First-principles data

According to DFT (r2SCAN), CoPt4CuAl2 (Amm2) has a net spin moment of 0.29 Bohr magnetons per atom.
At the DFT (r2SCAN) level, CaPb2TeO6 (P21/c) shows a net spin moment of 0.00 Bohr magnetons per atom.